First-principles data

Task: estimate the PBEsol result for a TiGeSi(100) slab (space group No. 15) (6.4 Å thick).
Answer: surface energy γ 1.84 J/m²

Task: estimate the PET-OMat-S (machine-learned potential) result for NiAl2 (space group No. 12).
Answer: mean atomic volume 13.5 Å3/atom

Q: What does PBEsol give for the (11-20) surface of LiGaS2 (space group P3m1) (11.4 Å film)?
A: The surface energy γ is 0.27 J/m².

Task: estimate the LDA result for CoRuSi4 (space group No. 123).
Answer: mean atomic volume 13.4 Å3/atom

Task: estimate the HSE06 result for ordered Sc0.5In0.5N (space group No. 166).
Answer: calculated lowest direct band-gap energy E_dir 2.429 eV

Q: What does rev-vdW-DF2 give for a 2D sheet of ordered W0.25Mo0.75O3 (space group No. 8) (thickness 1 layer)?
A: The cleavage energy E_cl is 0.30 J/m².

Q: What does r2SCAN+SOC give for a LaPd2As2(100) slab (space group No. 139) (8.5 Å thick) (remark: doubtful)?
A: The DOS near E_F (about ±0.2 eV) is 0.476 states/eV per atom.

Task: estimate the LDA result for neutral interstitial Cu in MnHfO3 (space group No. 161) (supercell of 40 atoms).
Answer: net spin magnetization integrated over the cell 1 μB and largest on-site spin moment 3.717 μB

Q: What does PBE give for a slab model of the (11-20) surface of ordered Cd0.25Zn0.75S (approximately 8 Å thick, indexed in the ordered unit cell, with Se on the outermost S sites)?
A: The mean nearest-neighbor separation is 2.332 Å, the thickness between the outermost atoms is 7.098 Å and the d_NN between a substituted site and the rest of the film is 2.398 Å.

Q: What does revTPSS give for a Cd substitutional on Al (site 3 of 4) in W3Al5 (space group No. 47) (10% Cd substitution)?
A: The DOS near E_F (about ±0.4 eV) is 0.591 states/eV per atom.

Q: What does PBE+D3 give for a Sb substitutional on Te in ordered GaTe0.5Se0.5 (space group No. 187) (site fraction 1/8) (remark: doubtful)?
A: The net spin magnetization integrated over the cell is 0.000 μB and the largest on-site spin moment is 0.000 μB.

Q: What does PBE+D4 give for a 2D sheet of Bi2Te2Se (space group No. 166) (3 ML)?
A: The IP is 5.02 eV.